Calculated properties

Task: estimate the r²SCAN+rVV10 result for monoclinic diindium triselenide (In$_{2}$Se$_{3}$) (space group C2/m).
Answer: VB1–VB2 splitting 0.00 eV

Task: estimate the r2SCAN result for Ca2Pd3In5 (space group Cmc21).
Answer: Ca-3d N(E$_{F}$) per eV per Ca atom 0.37, Pd-4d N(E$_{F}$) per eV per Pd atom 0.21, In-5s N(E$_{F}$) per eV per In atom 0.074 and In-5p N(E$_{F}$) per eV per In atom 0.51

Q: What does r2SCAN give for monoclinic B$_{4}$TeO$_{8}$ (space group C2/c)?
A: The hydrostatic pressure coefficient of the energy gap is 45.0 meV/GPa, the computed band gap volume deformation potential is -6.08 eV, the computed a$_{V}$ (lowest direct gap) is -6.75 eV and the bulk modulus (K) is 135 GPa.

Task: estimate the r²SCAN+rVV10 shifted to the HSE06 gap result for monoclinic Tl$_{2}$MnSiS$_{4}$ (space group C2/c).
Answer: n(589 nm) at 4° from the a axis 2.56, refractive index for 589 nm light polarised at an angle of 6° to the b-axis 2.62 and refractive index at 589 nm approximately along c* 2.64

Q: What does r2SCAN give for cubic Cu$_{3}$B$_{7}$O$_{13}$I boracite?
A: The magnitude of m$_{s}$(Cu) with SOC is 0.72 μ_B.

Task: estimate the r²SCAN+rVV10 result for monoclinic ScZrTe$_{4}$ (space group P2/m).
Answer: ε$_{2}$ at 3 eV excluding the intraband (Drude) term 5.4 and ε$_{2}$ at 5 eV excluding the intraband (Drude) term 7.9

Task: estimate the r2SCAN result for tetragonal LaPtInGa$_{2}$ (space group P4/nmm).
Answer: bulk elastic modulus 90 GPa

Task: estimate the HSE06 result for trigonal NaMgCrF$_{6}$ (space group P-31c).
Answer: computed smallest direct band-gap energy E$_{g}$,dir 6.05 eV

Q: What does r2SCAN give for Nb2VMo8 (space group P1)?
A: The computed E$_{g}$ is 0.00 eV.

Task: estimate the r2SCAN result for Zr3Ir2PdZn2Al (space group Amm2).
Answer: ⟨q$_{Bader}$⟩(Zr) 1.67 e, ⟨q$_{Bader}$⟩(Ir) -2.31 e, ⟨q$_{Bader}$⟩(Pd) -1.75 e, ⟨q$_{Bader}$⟩(Zn) -0.09 e and ⟨q$_{Bader}$⟩(Al) 1.51 e

Q: What does HSE06 give for tvalchrelidzeite (Hg$_{3}$SbAsS$_{3}$)?
A: The computed smallest direct band-gap energy E$_{g}$,dir is 2.07 eV, the computed E$_{g}$ (with SOC) is 1.94 eV and the computed min. direct gap (incl. SOC) is 2.03 eV.

Q: What does r²SCAN+U give for cubic YCu$_{3}$Pt$_{4}$O$_{12}$ (space group Im-3)?
A: The J$_{s}$ is 0.12 T and the spin polarization at the Fermi level is -61 %.

Q: What does r2SCAN give for Li4GdTcO6 (space group C2)?
A: The V/N is 10.6 A^3/atom.

Task: estimate the r²SCAN+U result for trigonal Ag$_{2}$FeGaO$_{4}$ (space group P-3m1).
Answer: formation energy per atom -1.33 eV atom⁻¹

Task: estimate the r2SCAN result for Ac2UAs2N2 (space group C2/m).
Answer: VB1–VB2 splitting 0.52 eV

Q: What does r2SCAN give for Zn2In2O5 (space group R3m)?
A: The electron DOS effective mass is 0.20 m_0, the conduction band effective density of states N$_{c}$ at 300 K is 2.2e+18 cm^-3, the spacing of the two lowest CBs is 2.00 eV, the hole effective mass m$_{p}$* is 3.3 m_0, the valence-band density-of-states effective mass is 5.4 m_0 and the hole effective density of states (Nv) at 300 K is 3.2e+20 cm^-3.